Calculated properties

ωB97X-D3(BJ) predicts that gaseous InCl2(hfac)⁺ (doublet, cation of: dichloro(hexafluoroacetylacetonato)indium) has an In partial atomic charge (Hirshfeld) of 0.74 e, a partial charge per Cl atom (Hirshfeld) of -0.13 e, a summed Hirshfeld atomic charges of the hexafluoroacetylacetonato ligand of 0.53 e, an In Hirshfeld spin population of 0.01, a Hirshfeld spin population per Cl atom of 0.00 and a Hirshfeld spin density on the hexafluoroacetylacetonato (hfac) ligand of 0.99.